DFT results

formula; system; functional; QTAIM charge of a single Si atom 1.6 Å away from the defect centre [e]; average partial charge from Bader analysis of 2 silicon atoms 2.4 Å away from the defect center [e]; average partial charge from Bader analysis of 2 silicon atoms 2.6 Å away from the defect center [e]; average partial charge from Bader analysis of 2 carbon atoms 2.6 Å away from the defect center [e]; QTAIM charge of a single C atom 2.8 Å away from the defect centre [e]; QTAIM charge of a single Si atom 3.2 Å away from the defect centre [e]
4H-carborundum; nitrogen at the carbon position next to sulfur at the carbon position (NC–SC), 4H, q = +1, C site with 4 Si at 1.88–1.90 Å and C site with 4 Si at 1.89 Å; DFT (r2SCAN); 1.87; 2.79; 2.73; -2.75; -2.75; 2.53